Calculated properties

monoclinic UGaSr2O6 (P21/c, #14) by r²SCAN → total magnetic moment per atom 0.00 Bohr magnetons per atom
tetragonal In2Ba3O5Te (P4/mmm, #123) by HSE → total magnetic moment per atom 0.00 Bohr magnetons per atom
monoclinic Fe2CaGe2 (C2/m, #12) by GGA-PBE → total magnetic moment per atom 0.00 Bohr magnetons per atom
scheelite-type lutetium arsenate by r²SCAN+rVV10 → total magnetic moment per atom 0.00 Bohr magnetons per atom
monoclinic BaBe2B2O6 (C2/m, #12) by r²SCAN → total magnetic moment per atom 0.00 Bohr magnetons per atom
orthorhombic BeMoB (Pnma, #62) by r²SCAN → total magnetic moment per atom 0.00 Bohr magnetons per atom
Au2GaBS4 (I222) by r²SCAN → total magnetic moment per atom 0.00 Bohr magnetons per atom
rhombohedral Sn3NiCu2S8 (R-3m, #166) by r²SCAN → total magnetic moment per atom 0.00 Bohr magnetons per atom
tetragonal IrLaC2 (P41, #76) by GGA-PBE → total magnetic moment per atom 0.00 Bohr magnetons per atom
cubic PbNiLi2 (F-43m, #216) by r²SCAN → total magnetic moment per atom 0.00 Bohr magnetons per atom
tetragonal VZrSi (P4/nmm, #129) by r²SCAN → total magnetic moment per atom 0.00 Bohr magnetons per atom
tetragonal sodium holmium fluoride (NaHoF4) (P4/nbm, #125) by r²SCAN+rVV10 (remark: 4f moments left out) → total magnetic moment per atom 0.00 Bohr magnetons per atom
ilmenite-type ZnGeO3 (R-3) by HSE → total magnetic moment per atom 0.00 Bohr magnetons per atom
NiGa2S4 (P-3m1) by r²SCAN+rVV10 → total magnetic moment per atom 0.00 Bohr magnetons per atom
hexagonal PaHO2 (P63/mmc, #194) by r²SCAN → total magnetic moment per atom 0.00 Bohr magnetons per atom
orthorhombic Mn3Tl2S4 (Ibam, #72) by r²SCAN+rVV10 → total magnetic moment per atom 0.00 Bohr magnetons per atom
sodalite-type tetracalcium trialuminate by r²SCAN → total magnetic moment per atom 0.00 Bohr magnetons per atom
triclinic Ru2Re3Nb7Ge6 (P1, #1) by r²SCAN → total magnetic moment per atom 0.00 Bohr magnetons per atom
orthorhombic OsFeZr4B4 (Pmm2, #25) by GGA-PBE → total magnetic moment per atom 0.03 Bohr magnetons per atom
tetragonal Fe2O5P (I41md, #109) by r²SCAN → total magnetic moment per atom 0.00 Bohr magnetons per atom
tetragonal WIn2O6 (P42/mnm, #136) by r²SCAN → total magnetic moment per atom 0.00 Bohr magnetons per atom
orthorhombic Mn4As2Se (Cmcm, #63) by r²SCAN → total magnetic moment per atom 0.00 Bohr magnetons per atom
tetragonal Zn2BaSb2 (I4/mmm, #139) by r²SCAN → total magnetic moment per atom 0.00 Bohr magnetons per atom
orthorhombic Mn6Na5As6 (Cmm2, #35) by GGA-PBE → total magnetic moment per atom 0.00 Bohr magnetons per atom
orthorhombic GeV5O12 (Cmmm, #65) by r²SCAN → total magnetic moment per atom 0.28 Bohr magnetons per atom
tetragonal Ca2SbCl (I41/amd, #141) by HSEsol → total magnetic moment per atom 0.00 Bohr magnetons per atom
rhombohedral ZnBa2B6O12 (R-3, #148) by r²SCAN → total magnetic moment per atom 0.00 Bohr magnetons per atom
ScAl3CO4 (R3m) by r²SCAN → total magnetic moment per atom 0.00 Bohr magnetons per atom
orthorhombic Os4W (Cmcm, #63) by r²SCAN → total magnetic moment per atom 0.00 Bohr magnetons per atom
monoclinic ordered Bi2TeO8ICl (Cc, #9) by r²SCAN → total magnetic moment per atom 0.00 Bohr magnetons per atom
Ac3Pt4Ge4 (C2/m) by GGA-PBEsol → total magnetic moment per atom 0.00 Bohr magnetons per atom
trigonal Nb6KSe8 (P-3, #147) by r²SCAN → total magnetic moment per atom 0.00 Bohr magnetons per atom